DFT results

Formula, Space group, System, Method, Remark, Defect formation enthalpy with the Fermi energy at midgap [eV]
SrCaSn, Pnma, "Ce on Ca's site, in the growth that favours it most", r²SCAN with HSE06 band edges, further charges may be stable, 0.07
double perovskite Sr₂AlNbO₆, -, "Li at the Sr position (LiSr), at the defect's most favorable μ limit", r²SCAN with HSE06 band edges, -, 0.70
trigonal Li₃DySb₂, "P3̄m1, no. 164", "Dy-on-Li antisite (DyLi), 1a (0, 0, 0), allowed μi giving the lowest defect ΔHf", r²SCAN with HSE06 band edges, further charges may be stable, 0.62
orthorhombic La₂Zn₂O₅, "Pnma, no. 62", "Mg at the La position (MgLa), at the defect's most favorable μ limit", r²SCAN with HSE06 band edges, -, 0.18
zincblende AlSb, -, "N at the Sb position (NSb), at the defect's most favorable μ limit", r²SCAN+rVV10 with HSE06 band edges, -, 3.12
rhombohedral In₆TeO₁₂, "R3̄, no. 148", "Sb at the Te position (SbTe), at the defect's most favorable μ limit", r²SCAN with HSE06 band edges, -, 1.31
tetragonal BeCN₂, "I4̄m2, no. 119", "Be self-interstitial (Beᵢ), host decomposition products as atomic reservoirs", r²SCAN with HSE06 band edges, further charges may be stable, 1.93
orthorhombic Bi₃GaS₆, "Cmc2₁, no. 36", "Sn at the Bi position (SnBi), 8b position, fractional coordinates 0.19, 0.4, 0.07, optimal growth conditions for forming the defect", r²SCAN+rVV10 with HSE06 band edges, -, 0.61